the reaction Cu(iPr-amd)* → Cu* + iPr-amd* on Al-terminated θ-CuAl2(001) precovered with 0.5 iPr-amd per nm² (1.83 nm² cell, iPr-amd: N,N'-diisopropylacetamidinate) was studied in rev-vdW-DF2 (remark: this method missed its lab check on clean surfaces' barriers; the surface itself rearranges; the barrier may be far too high, as the top wasn't joined to the reactant; no saddle, as the path falls straight to the products), where its energy barrier of the proposed pathway from the adsorbed reactant equals 0.39 eV and its peak energy of the proposed reaction pathway with respect to the gaseous reactant equals -3.89 eV.
H transfer to the surface (Si₃H₈* → SiH₃SiH₂SiH₂* + H*) on the Si-terminated NbSi₂(101̄2) slab with a preadsorbed Cl layer of 9.1 atoms nm⁻² (supercell area of 1.53 nm²) was studied in optB88-vdW//rev-vdW-DF2 (remark: the same calculation in rev-vdW-DF2 missed its lab check on clean surfaces' barriers; the surface itself rearranges; an adsorbed state may be short-lived; it may split as it lands; the layer has a lower arrangement that the search missed; the layer rearranges into a higher form than its reference, and a lower one may exist; the search may have missed a lower arrangement of the layer; may include a further rebuilding of the surface; the barrier may be far too high, as the top wasn't joined to the reactant; getting through the layer probably has a higher barrier; no saddle, as the path falls straight to the products; further bonds break past the saddle), where its energy barrier of the proposed pathway from the adsorbed reactant equals 1.03 eV.
Within r²SCAN+rVV10//rev-vdW-DF2, the reaction MoO2(acac)2* → MoO2(acac)* + acac* on Mo(111) (acac: acetylacetonate) (remark: the same calculation in rev-vdW-DF2 missed its lab check; no saddle, as the path falls straight to the products) is found to have an energy barrier of the proposed pathway from the adsorbed reactant of 0.17 eV.
Within rev-vdW-DF2, the reaction Ru(CO)4* → Ru(CO)3* + CO* on Ru/Si-terminated CsCl-type RuSi(110) precovered with 6.2 CH3 per nm² (supercell area of 0.97 nm²) (remark: this method missed its lab check on clean surfaces' barriers; the surface itself rearranges; an adsorbed state may be short-lived; the layer rearranges into a higher form than its reference, and a lower one may exist; no saddle, as the path falls straight to the products; the top lies below the separated reactants or products) is found to have an energy barrier of the proposed pathway from the adsorbed reactant of -0.05 eV.
SiFI* dissociation to SiF* + I* on the Ti₅Si₃(0001) surface exposing both Si and Ti was studied in rev-vdW-DF2 (remark: this method missed its lab check; the program warned about an electronic state; the barrier may be far too high, as the top wasn't joined to the reactant; no saddle, as the path falls straight to the products), where its energy barrier of the proposed pathway from the adsorbed reactant equals 0.69 eV.
the reaction AlH2(Cp)* → AlH2* + (Cp)* on Al-terminated Ni2Al3(10-11) was studied in optB88-vdW//rev-vdW-DF2 (remark: the same calculation in rev-vdW-DF2 missed its lab check; an adsorbate's ring lies on the surface, and has nearly left its metal; an earlier saddle may be higher; no saddle was found on the path), where its energy barrier of the proposed pathway from the adsorbed reactant equals 0.25 eV.
the reaction AlH2(Cp)* → AlH2* + (Cp)* on Al-terminated NiAl(100) was studied in optB88-vdW//rev-vdW-DF2 (remark: the same calculation in rev-vdW-DF2 missed its lab check; an adsorbate's ring lies on the surface, and has nearly left its metal; the barrier may be far too high, as the top wasn't joined to the reactant; no saddle, as the path falls straight to the products), where its energy barrier of the proposed pathway from the adsorbed reactant equals 0.48 eV.
the reaction IrH(PF3)4* → Ir(PF3)4* + H* on Ir(111) precovered with 1.9 PF3 per nm² (1.61 nm² cell) was studied in r²SCAN+rVV10//rev-vdW-DF2 (remark: the same calculation in rev-vdW-DF2 missed its lab check on clean surfaces' barriers; an adsorbed state may be short-lived; only a state on top of the layer, and a chemisorbed one may have been missed; no saddle, as the path falls straight to the products; further bonds break past the saddle; the top lies below the separated reactants or products), where its energy barrier of the proposed pathway from the adsorbed reactant equals -0.15 eV.
Within rev-vdW-DF2, Co(0001): cyclo[C(CH₃)(NCH₃)N(CH₃)SiH]* → cyclo[C(CH₃)(NCH₃)N(CH₃)Si]* + H* (remark: this method missed its lab check; no saddle was found on the path) is found to have an energy barrier of the proposed pathway from the adsorbed reactant of 0.00 eV.
the MoSi₂(110) surface step MoO₂Br(a) → MoO₂(a) + Br(a) (tetragonal phase, Mo/Si-terminated) was studied in rev-vdW-DF2 (remark: this method missed its lab check; no saddle, and the path may rise further), where its energy barrier of the proposed pathway from the adsorbed reactant equals 0.15 eV.
Within r²SCAN+rVV10//rev-vdW-DF2, Ta(CH₃)(NH₃)Cl₂(ads) → Ta(CH₃)Cl₂(ads) + NH₃(ads) on ε-TaN(101̄1) (N termination) (remark: the same calculation in rev-vdW-DF2 missed its lab check; no saddle was found on the path) is found to have an energy barrier of the proposed pathway from the adsorbed reactant of 0.58 eV.
Within RPBE//rev-vdW-DF2, the MoOCl₂–O bond-breaking step MoO₂Cl₂* → MoOCl₂* + O* on Si-terminated Mo₃Si(110) with 7.4 CH₃ nm⁻² preadsorbed (supercell area of 1.35 nm²) (remark: the surface itself rearranges; the layer rearranges into a higher form than its reference, and a lower one may exist; the layer has a lower arrangement that the search missed; the barrier may be far too high, as the path may not begin at the reactant's lowest pose; the barrier may be far too high, as the top wasn't joined to the reactant; no saddle, as the path falls straight to the products; the reactant is unbound in this method, so this means little) is found to have an energy barrier of the proposed pathway from the adsorbed reactant of 0.71 eV.